α-cristobalite SiO2(101) with 4.9 Q³ silanols/nm², O atom (in CHNO; bonded to C; accepting 2 H bonds from O) of reacted HNCO (turned into CH2NO2 (with OH from the slab, on Si)), 0.61 nm⁻² coverage by r2SCAN+rVV10 (remark: other products may be lower) → bonded O–C distance 1.23 angstrom, d_min(H···A) for H-bonds accepted from O 1.89 angstrom, perpendicular height above the outermost heavy atom of the adsorbate-free substrate 1.0 angstrom
hydroxylated monoclinic HfO2(-111), with 2.3 terminal OH and 2.3 bridging OH per nm², O atom (in C2H6HfO2; bonded to C and Hf, and to Hf of the surface) of the adsorbed product of the step O-H* + O-Hf(OMe)3* → (O)2Hf(OMe)2* + MeOH (earlier: Hf(OMe)4 monomer binds at O-H and loses OMe as MeOH), coverage 0.76 per nm² by r2SCAN+rVV10 (remark: the product may have lower forms) → bonded O–C distance 1.43 angstrom, bonded O–Hf distance 2.12 angstrom, distance from adsorbate O to the bonded surface Hf atom 2.17 angstrom, perpendicular height above the outermost heavy atom of the adsorbate-free substrate 0.4 angstrom
pristine Ru(0001), O atom (bonded to C, and to Ru of the surface; one of 2 alike) of intact adsorbed CoCp(CO)2, 0.99 nm⁻² coverage by r2SCAN+rVV10 (remark: at best metastable, as a reacted form is lower) → bonded O–C distance 1.25 angstrom, distance from adsorbate O to the bonded surface Ru atom 2.16 angstrom, perpendicular height above the outermost heavy atom of the adsorbate-free substrate 2.1 angstrom
pristine α-Al2O3(0001), O atom (in CHO2; bonded to C, and to Al of the surface) of reacted HCOOH (split into CHO2 (on Al) and H (on O)), 0.73 nm⁻² coverage by r2SCAN+rVV10 (remark: other products may be lower) → bonded O–C distance 1.29 angstrom, distance from adsorbate O to the bonded surface Al atom 1.80 angstrom, perpendicular height above the outermost heavy atom of the adsorbate-free substrate 2.2 angstrom
4H-SiC in P6_3mc, no. 186, Mg_Si-O_i, 4H host, defect with charge 0 and Cs point-group symmetry by HSE06 at r2SCAN's lattice → length of the defect's O-C bond 1.296 angstrom
bare Mo(110), O atom (bonded to C, and to Mo of the surface) of intact adsorbed Mo(CO)6, coverage 0.89 per nm² by r2SCAN+rVV10 (remark: partly dissociated, with a bond stretched by over 18%) → bonded O–C distance 1.25 angstrom, distance from adsorbate O to the bonded surface Mo atom 2.17 angstrom, perpendicular height above the outermost heavy atom of the adsorbate-free substrate 2.2 angstrom
bare GaN(10-10), O atom (in C2H5O; bonded to C, and to Ga of the surface) of reacted EtOH (split into C2H5O (on Ga) and H (on N)), coverage 1.01 per nm² by r2SCAN+rVV10 (remark: other products may be lower) → bonded O–C distance 1.41 angstrom, distance from adsorbate O to the bonded surface Ga atom 1.81 angstrom, perpendicular height above the outermost heavy atom of the adsorbate-free substrate 1.9 angstrom
Cl–Si(100)(2×1) with one Si–Cl bond per dimer atom, O atom (in CH2O2; bonded to C, and to Si of the surface) of reacted HCOOH (inserted into a surface Si-Si bond), 0.85 nm⁻² coverage by r2SCAN+rVV10 (remark: other products may be lower) → bonded O–C distance 1.42 angstrom, distance from adsorbate O to the bonded surface Si atom 1.65 angstrom, perpendicular height above the outermost heavy atom of the adsorbate-free substrate -1.1 angstrom
beta-Si3N4, C_N-O_i, defect charge +1, Cs point symmetry by RPBE at r2SCAN's lattice → length of the defect's O-C bond 1.251 angstrom
bare amorphous InGaZnO4, O atom (in C2H3O2; bonded to C, and to In of the surface) of reacted acetic acid (split into C2H3O2 (on In and Zn) and H (on O)), coverage 0.86 per nm² by r2SCAN+rVV10 (remark: one small patch, and a learned potential made the glass; other products may be lower) → bonded O–C distance 1.26 angstrom, distance from adsorbate O to the bonded surface In atom 2.21 angstrom, perpendicular height above the outermost heavy atom of the adsorbate-free substrate 0.4 angstrom
clean (10-10)-oriented AlN surface, O atom (in C2H3O2; bonded to C, and to Al of the surface; one of 2 alike) of reacted acetic acid (split into C2H3O2 (on Al) and H (on N)), 1.08 nm⁻² coverage by r2SCAN+rVV10 (remark: other products may be lower) → bonded O–C distance 1.26 angstrom, distance from adsorbate O to the bonded surface Al atom 1.86 angstrom, perpendicular height above the outermost heavy atom of the adsorbate-free substrate 1.7 angstrom
clean (110)-oriented RuAl surface, O atom (in C5MoO5; bonded to C, and to Ru of the surface; one of 2 alike) of reacted Mo(CO)6 (split into C5MoO5 (on Al and Ru) and CO (on Al and Ru)), 1.00 nm⁻² coverage by r2SCAN+rVV10 (remark: other products may be lower) → bonded O–C distance 1.24 angstrom, distance from adsorbate O to the bonded surface Ru atom 2.14 angstrom, perpendicular height above the outermost heavy atom of the adsorbate-free substrate 2.1 angstrom
Ir(111), with a quarter layer of O in fcc hollows (2×2), O atom (in CO; bonded to C; one of 2 alike) of reacted W(CO)6 (split into C4O4W (on Ir and O) and 2 × CO (on Ir)), coverage 0.98 per nm² by r2SCAN+rVV10 (remark: other products may be lower) → bonded O–C distance 1.15 angstrom, perpendicular height above the outermost heavy atom of the adsorbate-free substrate 1.9 angstrom
bare TiSi2 (001) substrate (C54 phase), O atom (bonded to C, and to Si and Ti of the surface) of intact adsorbed HCOOH, 0.64 nm⁻² coverage by r2SCAN+rVV10 (remark: the thin slab distorts; the surface is metastable, as it has a lower form) → bonded O–C distance 1.41 angstrom, distance from adsorbate O to the bonded surface Si atom 1.84 angstrom, distance from adsorbate O to the bonded surface Ti atom 2.29 angstrom, perpendicular height above the outermost heavy atom of the adsorbate-free substrate 1.5 angstrom
gaseous tetraethoxygermane (Ge(OEt)4), O atom (bonded to C and Ge; one of 4 alike), isolated molecule by r2SCAN+rVV10 → bonded O–C distance 1.43 angstrom, bonded O–Ge distance 1.76 angstrom
Si0.5Ge0.5(100)(2×1) surface with one hydrogen atom bonded to each end of every dimer, O atom (in C5H11O2; bonded to C, and to Si of the surface) of reacted tBuCOOH (turned into C5H11O2 (with H from the slab, on Si)), 0.82 nm⁻² coverage by r2SCAN+rVV10 (remark: one random arrangement of the alloy; other products may be lower) → bonded O–C distance 1.42 angstrom, distance from adsorbate O to the bonded surface Si atom 1.65 angstrom, perpendicular height above the outermost heavy atom of the adsorbate-free substrate 1.5 angstrom
bare (010) surface of NiSi (space group Pnma, b < a and b < c), O atom (bonded to C; one of 2 alike) of intact adsorbed CoCp(CO)2, 0.89 nm⁻² coverage by r2SCAN+rVV10 (remark: the thin slab distorts; the surface is metastable, as it has a lower form; partly dissociated, with a bond stretched by over 18%; a bond of the surface opens) → bonded O–C distance 1.18 angstrom, perpendicular height above the outermost heavy atom of the adsorbate-free substrate 2.6 angstrom
pristine Cu(111), O atom (in CH3O; bonded to C, and to 3 Cu of the surface) of reacted Ge(OMe)4 (split into C3H9GeO3 (on Cu) and CH3O (on Cu)), 1.14 nm⁻² coverage by r2SCAN+rVV10 (remark: other products may be lower) → bonded O–C distance 1.42 angstrom, shortest O(adsorbate)–Cu(surface) bond length 2.00 angstrom, max. O-Cu bond length (adsorbate-substrate) 2.03 angstrom, perpendicular height above the outermost heavy atom of the adsorbate-free substrate 1.3 angstrom
pristine Rh(111), O atom (in CO; bonded to C) of the adsorbed product of the step W(CO)5* → W(CO)4* + CO* (earlier: W(CO)6 dissociates at its bond to CO), 1.01 nm⁻² coverage by r2SCAN+rVV10 (remark: the product may have lower forms) → bonded O–C distance 1.18 angstrom, perpendicular height above the outermost heavy atom of the adsorbate-free substrate 2.6 angstrom
Ge(100)-p(2×2) (clean, buckled dimers), O atom (in CO; bonded to C) of reacted Mo(CO)6 (split into C5MoO5 (on Ge) and CO (on Ge)), 0.78 nm⁻² coverage by r2SCAN+rVV10 (remark: other products may be lower) → bonded O–C distance 1.14 angstrom, perpendicular height above the outermost heavy atom of the adsorbate-free substrate 2.0 angstrom
pristine CoSi2(111) terminated by a complete Si–Co–Si triple layer, O atom (bonded to C, and to Si of the surface; accepting an H bond from O) of intact adsorbed hexafluoroacetylacetone (enol), 0.91 nm⁻² coverage by r2SCAN+rVV10 → bonded O–C distance 1.41 angstrom, distance from adsorbate O to the bonded surface Si atom 1.71 angstrom, d(H···A) of the H-bond accepted from O 1.90 angstrom, perpendicular height above the outermost heavy atom of the adsorbate-free substrate 1.7 angstrom
gaseous diethyl ether (Et2O), O atom (bonded to 2 C), isolated molecule by r2SCAN+rVV10 → bonded O–C distance 1.41 angstrom